Relaxed structures from a DFT study of Sn on Si's site near the interface of SiO2 on Si3N4

They can include metastable forms and reference structures, such as a clean host or a free molecule. Learned potentials proposed many of the starting structures, and made any amorphous part.

A periodic cell (H22N162O150Si193Sn, charge -2), relaxed in HSE06:
528
Lattice="11.3 11.3 0 -11.3 11.3 0 0.0291 0.0511 25.4063" pbc="T T T"
Si 1.047 8.008 0.012
O 8.443 8.865 0.027
O -4.996 10.149 0.13
Si -4.431 8.63 0.234
O 6.349 10.214 0.191
N 1.837 6.609 0.337
Si 6.892 8.681 0.287
Si -8.076 9.734 0.297
Si 3.2 9.798 0.327
O -0.836 10.626 0.339
O -2.285 5.921 0.353
N -0.6 7.925 0.444
O 10.496 10.603 0.365
O -2.271 17.198 0.378
N 1.803 17.773 0.356
N -0.564 19.175 0.453
Si -1.789 2.166 0.729
Si -1.661 13.568 0.712
O 5.02 6.085 0.829
N -7.091 8.366 0.803
N 4.223 8.487 0.825
O 5.027 17.205 0.777
Si 1.102 2.097 0.864
N 1.656 9.366 0.899
N 1.696 20.558 0.876
O -0.211 14.27 0.955
O -0.407 2.836 1.1
Si 3.445 3.827 1.071
N -7.504 11.139 1.067
N 3.769 11.206 1.123
Si 1.153 13.342 1.083
Si 6.158 16.076 1.083
Si -5.255 16.173 1.066
Si -5.781 10.93 1.271
Si 5.492 10.927 1.324
N 8.199 14.343 1.332
N -2.993 14.419 1.275
Si 3.485 15.149 1.349
Si -1.268 6.638 1.396
Si -1.286 17.93 1.421
O -8.707 13.781 1.473
N -5.042 12.372 1.587
N 6.227 12.352 1.699
O 2.549 13.869 1.704
N -6.25 14.868 1.69
N -4.66 7.971 1.824
N 5.088 14.828 1.752
Si 1.559 6.146 1.88
N 6.645 8.044 1.879
Si -0.692 11.146 1.899
Si 10.653 11.176 1.909
N 9.186 12.094 1.888
N -2.043 12.203 1.862
N -0.083 5.531 1.975
N -0.086 16.827 2.015
Si 1.531 17.451 1.98
Si -3.544 12.934 2.064
N 0.697 0.934 2.192
N 2.71 4.925 2.214
N 0.663 12.21 2.239
Si 7.735 12.859 2.177
N -4.174 5.283 2.431
Si -6.252 8.438 2.367
Si 5.029 8.461 2.381
N 2.721 16.283 2.356
N -4.21 16.621 2.412
Si 1.299 9.213 2.583
Si 1.314 20.515 2.569
Si -5.818 13.521 2.66
Si -3.275 3.88 2.823
N -6.083 10.077 2.79
Si 5.495 13.481 2.774
Si -3.291 15.232 2.767
Si -3.89 6.924 2.942
N -2.141 7.112 2.897
H -1.034 9.072 2.946
N -0.329 9.797 2.875
N 5.183 10.092 2.851
Si -7.542 11.046 2.855
Si 3.739 11.051 2.906
Si -3.914 18.249 2.948
N -2.15 18.411 2.909
H -1.011 20.388 2.939
N -0.291 21.097 2.869
N 1.474 7.564 3.063
N 1.483 18.86 3.085
Si -0.295 4.606 3.401
N -4.253 13.889 3.383
H 3.642 6.89 3.45
N -8.895 10.19 3.505
N 2.366 10.214 3.533
N 7.045 13.862 3.492
Si -0.33 15.932 3.455
H 3.601 18.251 3.469
N -6.995 12.586 3.594
N 0.91 3.435 3.705
N -1.798 3.849 3.728
Si 2.427 4.24 3.733
N -6.885 7.505 3.682
N 4.402 7.51 3.687
N 4.273 12.596 3.671
N -1.827 15.172 3.715
Si 0.73 1.706 3.755
Si 0.694 13.014 3.844
N 0.868 14.743 3.756
Si 2.372 15.555 3.861
H -1.55 1.864 4.062
H -1.607 13.117 4.055
N -0.805 1.31 4.451
Si -1.626 6.703 4.52
N -0.846 12.61 4.474
Si -1.653 18.019 4.537
N 2.445 5.664 4.65
N -0.124 5.981 4.627
N -4.469 7.373 4.575
N 6.827 7.382 4.592
Si 1.357 6.905 4.67
N 2.41 16.983 4.743
N -0.143 17.308 4.652
Si 1.336 18.233 4.723
N 3.455 3.53 4.933
N -9.336 12.453 4.889
N 1.93 12.459 4.94
N 3.41 14.837 5.019
N -2.849 5.547 5.116
Si -6.052 7.209 5.147
Si 5.239 7.211 5.145
Si -9.402 10.737 5.077
Si 1.878 10.728 5.107
Si -7.774 13.17 5.061
Si 3.496 13.175 5.129
N -2.859 16.855 5.136
H -3.909 13.773 5.18
H 7.428 13.781 5.203
Si -2.242 4.015 5.442
Si -2.278 15.309 5.43
N 0.314 10.416 5.686
N 0.334 21.719 5.67
N -2.028 7.773 5.839
Si -1.022 11.613 5.785
Si 10.297 11.625 5.762
Si 3.304 4.978 5.893
Si -3.504 6.842 5.909
N -3.255 14.006 5.939
Si -3.521 18.148 5.926
N -2.04 19.08 5.853
N 4.858 5.672 6.01
N 8.078 14.019 5.969
Si 3.304 16.303 5.966
N 4.867 16.97 6.017
N 1.871 7.674 6.182
N -8.232 10.147 6.233
N 1.856 19.005 6.218
H -0.4 4.96 6.335
N 3.053 10.144 6.255
N -2.382 10.681 6.274
N 8.928 10.693 6.267
H -0.438 16.255 6.325
H -5.75 10.673 6.418
H 5.54 10.676 6.43
N -6.236 8.274 6.549
N 5.058 8.28 6.547
N -1.099 4.292 6.642
N -1.112 15.557 6.62
N -7.124 12.841 6.662
N 4.161 12.836 6.703
Si -7.945 8.532 6.789
Si 3.347 8.515 6.776
Si -2.006 9.078 6.88
Si -2.01 20.392 6.881
Si -7.026 11.141 6.952
Si 4.265 11.13 6.975
N -0.571 0.85 7.319
N 2.279 5.152 7.327
N -0.58 12.15 7.331
N -4.294 6.554 7.387
Si 0.345 10.639 7.386
N 2.284 16.478 7.383
Si -5.521 16.576 7.416
Si 5.797 16.574 7.421
N -4.309 17.858 7.401
Si 0.355 21.94 7.368
Si -3.838 13.79 7.531
Si 7.476 13.797 7.546
N -5.24 14.847 7.643
Si 1.837 6.776 7.704
N -3.606 9.159 7.733
N 7.685 9.171 7.727
Si -3.323 10.891 7.74
Si 7.98 10.902 7.732
N 6.064 14.845 7.652
Si 1.834 18.102 7.741
Si -4.972 8.132 7.835
Si 6.317 8.142 7.833
N -4.504 12.168 7.91
N 6.796 12.176 7.917
N -0.544 20.589 7.948
N -0.547 9.282 7.953
N -9.668 11.506 8.137
Si -6.625 13.845 8.062
Si 4.678 13.85 8.089
Si -1.038 3.795 8.232
N 1.623 11.507 8.15
Si -1.045 15.088 8.22
N 0.592 3.153 8.28
N 3.16 7.681 8.31
N 0.592 14.456 8.275
N 3.171 18.999 8.325
Si 0.535 1.491 8.403
Si 0.53 12.794 8.413
N -2.367 2.721 8.51
N -2.378 14.017 8.494
Si 1.967 4.065 8.601
Si 1.96 15.367 8.63
N -7.086 10.847 8.686
N 4.211 10.846 8.706
N 4.896 5.54 8.842
N 4.911 16.845 8.842
N 0.592 6.942 8.918
N -8.031 14.385 8.868
N 3.271 14.397 8.89
N 0.592 18.259 8.945
N -2.429 11.162 9.183
N 8.874 11.161 9.178
Si -5.639 11.671 9.22
Si 5.663 11.673 9.229
Si 0.247 8.591 9.284
Si 0.239 19.912 9.292
Si 4.294 7.016 9.423
Si -8.704 10.969 9.42
Si 2.592 10.967 9.431
Si 4.304 18.317 9.43
N -5.674 8.145 9.456
N 5.612 8.15 9.452
N -1.075 4.865 9.577
Si -1.896 12.76 9.567
Si 9.416 12.754 9.568
N -1.074 16.16 9.564
H -6.019 16.287 9.597
H 5.285 16.287 9.599
N -6.205 13.159 9.694
N 5.093 13.158 9.712
N 1.696 9.541 9.86
N 1.693 20.85 9.86
N -0.207 1.258 9.965
N -0.217 12.569 9.971
N 1.723 4.838 10.14
H -1.947 16.186 10.068
H -1.899 4.79 10.152
Si 0.257 5.74 10.181
N 1.705 16.13 10.165
Si 0.246 17.043 10.191
N -4.838 10.653 10.293
N 6.465 10.651 10.295
Si -7.734 13.595 10.397
Si 3.563 13.594 10.414
Si -3.252 11.184 10.669
Si 8.052 11.18 10.665
N -8.887 12.29 10.661
N 2.405 12.292 10.67
Si -5.422 9.137 10.831
Si 5.869 9.137 10.829
N -0.39 8.668 10.879
N -0.391 19.984 10.89
N 3.87 6.491 11.024
H -2.499 7.03 11.038
N -2.859 12.879 10.971
N 8.45 12.873 10.969
N 3.87 17.786 11.025
H -2.495 18.343 11.031
Si 2.934 5.02 11.331
Si 2.928 16.32 11.343
Si 0.66 0.852 11.359
Si 0.649 12.156 11.365
Si 1.174 9.204 11.452
Si 1.181 20.509 11.454
N -7.634 14.77 11.7
N 3.664 14.773 11.713
N -0.123 6.244 11.826
Si -1.32 7.528 11.757
N -0.13 17.552 11.832
Si -1.322 18.839 11.762
O -4.24 8.744 11.912
O 7.051 8.741 11.91
N -6.814 9.159 11.908
N 4.478 9.164 11.907
N -2.591 10.761 12.225
N 8.705 10.755 12.224
Si -7.527 7.628 12.308
Si 3.768 7.631 12.306
N -10.339 10.671 12.269
N 0.944 10.669 12.264
N 2.042 8.011 12.392
N 2.047 19.312 12.391
Si -2.217 12.472 12.48
Si 9.086 12.466 12.479
N -0.506 1.58 12.589
N -0.513 12.889 12.593
O 2.239 5.412 12.763
O 2.238 16.719 12.774
Si 1.159 6.61 12.92
O -5.709 16.026 12.944
O 5.604 16.027 12.945
Si 1.158 17.917 12.923
Si -3.848 9.932 12.995
Si 7.44 9.932 12.989
N -5.2 11.052 13.028
N 6.089 11.055 13.025
Si -6.789 14.82 13.249
N -1.686 8.159 13.309
Si -6.671 10.227 13.304
Si 4.617 10.229 13.306
Si 4.518 14.829 13.256
N -1.693 19.455 13.318
H -1.111 8.97 13.511
O -8.015 11.111 13.504
O 3.267 11.104 13.509
H -1.128 20.271 13.522
O 8.031 12.943 13.647
O -5.899 13.529 13.586
O 5.396 13.531 13.593
N -6.635 7.044 13.749
N 4.656 7.048 13.748
O -3.263 12.943 13.658
Si -9.574 10.738 13.783
Si 1.704 10.736 13.782
Si -5.283 5.955 13.914
O -3.837 6.748 13.886
Si -4.789 12.44 13.944
Si 6.507 12.44 13.941
Si -5.299 17.252 13.916
O -3.851 18.04 13.887
Si 0.112 1.856 14.134
Si 0.113 13.175 14.133
O 1.137 3.09 14.247
O 1.161 14.393 14.214
O 0.84 6.878 14.5
Si -2.877 7.935 14.517
O 0.845 18.187 14.504
Si -2.896 19.23 14.515
O 3.574 3.705 14.606
N -3.72 9.436 14.648
N 7.57 9.435 14.639
O -10.332 11.868 14.609
O 0.945 11.87 14.608
O 3.585 15.027 14.615
O 1.502 9.422 14.666
O 1.536 20.724 14.672
N -6.439 9.536 14.889
N 4.855 9.539 14.891
O -1.082 2.048 15.18
Si -6.77 7.91 15.238
Si 4.519 7.913 15.238
O -1.055 13.422 15.199
O -5.081 5.159 15.322
O -5.111 16.456 15.326
Si 2.23 3.281 15.443
Si 1.528 8.018 15.448
Si 2.231 14.594 15.428
O -4.899 11.826 15.458
O 6.401 11.827 15.455
Si 1.543 19.32 15.452
Si -5.01 10.189 15.629
Si 6.289 10.189 15.622
O 3.048 7.629 15.813
O 3.061 18.922 15.824
O -2.168 7.743 15.953
O -2.206 19.042 15.96
O -5.655 7.391 16.325
O 5.621 7.386 16.332
O -8.883 13.173 16.277
O 2.406 13.18 16.255
O 1.544 4.366 16.482
O 1.528 15.678 16.463
Si -4.948 5.966 16.714
Si -4.99 17.253 16.724
Si -1.073 1.951 16.784
Si -1.061 13.27 16.8
O -0.814 17.087 16.842
O -0.756 5.817 16.889
O 0.831 8.242 16.876
O 0.831 19.539 16.875
O -5.165 9.972 17.239
O 6.158 9.968 17.233
O 8.748 12.809 17.182
O -2.555 12.853 17.172
Si -2.021 18.081 17.245
O 0.089 0.963 17.29
O -3.459 6.105 17.337
Si -1.98 6.8 17.254
O 0.084 12.247 17.276
O -3.497 17.39 17.343
O -0.76 3.369 17.432
Si 0.217 4.64 17.423
Si -9.606 12.192 17.406
Si 1.691 12.186 17.38
Si 0.204 15.964 17.405
O -9.336 10.568 17.503
O 1.98 10.569 17.482
O -0.712 14.654 17.513
O -5.857 16.401 17.745
O 5.492 16.418 17.741
Si 1.251 9.233 18.106
Si 1.218 20.539 18.108
O 4.686 14.09 18.386
O -6.648 14.092 18.495
Si -5.47 10.769 18.631
Si 5.836 10.762 18.619
Si -3.344 13.098 18.551
Si 7.977 13.072 18.566
O 7.283 14.537 18.591
O -4.051 14.552 18.584
O -1.638 7.53 18.669
O -0.169 9.683 18.747
O -4.469 11.999 18.696
O 6.831 11.996 18.718
O 2.268 12.864 18.735
Si 5.811 15.201 18.74
O -1.657 18.806 18.659
O -0.208 20.971 18.744
O -6.922 11.457 18.809
O 4.383 11.459 18.756
O -9.047 12.851 18.773
Si -5.52 15.217 18.781
O 0.592 4.936 18.941
O 0.573 16.377 18.905
Si 3.831 12.936 19.139
O 2.148 8.372 19.168
Si -7.495 12.922 19.228
O 2.1 19.681 19.188
Si -1.297 8.855 19.569
Si -1.336 20.134 19.559
O -2.274 12.822 19.715
O 9.048 12.788 19.728
O -2.717 9.588 19.777
O 8.552 9.575 19.77
O -5.241 9.825 19.931
O 6.031 9.823 19.924
O 5.746 15.92 20.175
O -5.54 15.956 20.199
O 3.836 17.851 20.215
O 3.819 6.525 20.341
Si 2.495 7.467 20.507
Si 0.729 16.259 20.509
Si 2.505 18.758 20.482
Si 0.757 4.924 20.552
O 3.918 13.4 20.68
O 1.842 15.106 20.722
O 1.879 3.796 20.823
O 1.261 6.45 20.842
O -7.439 13.32 20.784
Si -3.909 9.832 20.863
Si 7.361 9.825 20.862
O 1.309 17.73 20.916
O -0.68 8.771 21.073
Si 4.844 16.904 21.087
O -0.721 20.029 21.066
Si 4.855 5.575 21.183
Si -2.336 12.299 21.246
O -0.63 4.504 21.331
Si 8.954 12.275 21.264
O -0.649 15.838 21.299
O -3.63 11.319 21.497
O 7.645 11.316 21.489
Si 3.127 14.534 21.517
O 10.214 11.332 21.619
O -1.053 11.386 21.572
Si 3.108 3.165 21.665
O 2.798 8.509 21.706
O 2.871 19.745 21.717
O 4.081 4.416 22.027
O -5.5 6.526 21.974
O 5.852 6.493 22.027
O -4.012 8.684 21.999
O 7.267 8.696 22.003
O -2.342 13.709 22.043
O 3.999 15.827 21.959
Si -0.445 10 22.148
O 8.942 13.69 22.052
Si -0.478 21.236 22.161
O 1.106 21.537 22.35
O 1.123 10.337 22.361
Si -1.225 3.488 22.492
Si -1.272 14.857 22.483
O 2.646 13.756 22.819
O 0.004 2.549 22.909
Si -4.47 7.378 22.878
Si 6.822 7.413 22.933
O -8.696 13.642 22.939
Si -9.12 9.195 22.967
Si 2.176 9.262 22.992
O -0.023 13.997 23.018
O -3.203 6.438 23.261
O -3.173 17.812 23.302
O -1.202 9.548 23.493
O -1.163 20.756 23.532
O -1.924 4.292 23.717
Si 1.402 14.245 23.698
O -1.995 15.632 23.702
O 1.186 8.29 23.818
O 1.463 15.923 23.751
O 1.276 19.433 23.796
Si 1.286 2.37 23.865
O 3.773 6.935 23.877
Sn 2.258 5.473 23.987
O -8.075 9.812 24.048
O 3.684 17.835 24.015
O 3.187 9.931 24.079
Si -2.934 5.337 24.439
N -5.178 7.775 24.384
N 6.184 7.846 24.445
Si -2.983 16.682 24.46
Si 2.545 16.804 24.597
H -1.733 13.115 24.752
H 9.398 13.053 24.755
O -10.12 12.434 24.92
O 1.505 13.201 24.929
O 1.287 3.483 25.015
O 3.669 4.33 24.982
O -4.349 4.741 25.017
O -4.396 16.112 25.032
Si -6.579 7.156 25.138
Si 4.684 7.27 25.115
Si -1.352 9.303 25.084
Si -1.325 20.593 25.135
O 3.349 15.535 25.204
O -2.872 8.899 25.309
Si 1.083 19.291 25.392
